First-principles data

Compound, Space group, Case, Method, Remark, Result, observed
massicot (PbO), -, -, HSE12, -, theoretical bandgap energy 3.24 eV, "band gap 2.8 eV (massicot (β), approximate value)"
MgCd4S2Te3, "R3m, No. 160", -, PBEsol, -, lowest zone-center optical phonon frequency (negative if imaginary) 21.88 cm-1, -
GaAlN2, R-3m, +1.5% uniaxial strain along [0001], LDA, -, cell volume per atom 8.8 A^3/atom, -
Sc3As2S, Immm, -3% biaxial strain in the (100) plane, r2SCAN, -, longest Sc–neighbour distance in the first coordination sphere 2.685 Å; lattice strain Δd/d_0 of the (100) planes 1.881 %, -
Ta2WZrC4, Cmmm, -, HSE06, doubtful: it includes the strain energy of another functional's geometry, ΔE_f -0.62 eV/atom, -
Ba4PoTe3, Pm-3m, -, r2SCAN+D3(BJ), -, ΔE_f -2.06 eV/atom, -
Nb3W, "Pm-3n, No. 223", -, HSE06, -, mean density of states in a window of roughly ±0.4 eV centred on E_F 0.952 states/eV per atom; largest normal-mode wavenumber at the simulation cell's Brillouin-zone center 243.6 cm-1; ΔH_mix from the Pm-3n end members W and Nb -17.99 meV atom⁻¹, -
CsRbNa2Zr2O6, "Amm2, No. 38", -, r2SCAN, doubtful, directional harmonic mean hole mass ⟨1/m_h*⟩⁻¹ 1.843 m₀, -
gamma-GaSe, "R3m, No. 160", +4.5% [11-20]/[1-100] shear strain, LDA, -, lowest zone-center optical phonon frequency (negative if imaginary) 55.60 cm-1, -
LiRuF6, R-3, -, AK13, -, net magnetization 0.38 μB/atom, -
fluorite-type PtSn2, -, (110)-plane biaxial strain: -1.2%, PET-OMAD-S (machine-learned potential), without LO-TO splitting, maximum zone-center phonon frequency (no LO-TO splitting) 148 cm-1, -
YGe2TaO8, "I-4m2, No. 119", -, GAM, -, conduction-band effective mass 1.91 m₀, -